Simulation summary

Within r2SCAN+rVV10, a capacitor at V = 0 (film: wurtzite ZnO (0001), both electrodes: TaC (111) with Ta termination) (8 cation planes thick, rock-salt TaC strained to fit the film, single domain, at the interface that the polarization points toward) (remark: not checked against measurements; an interface reacted; the film reconstructed here) is found to have a number of contacts from film O to electrode Ta, normalized by interface area of 33.3 per nm², a minimum distance between O in the film and Ta in the electrode of 2.20 angstrom and an average O–Ta contact length (O in the film, Ta in the electrode) of 2.21 angstrom.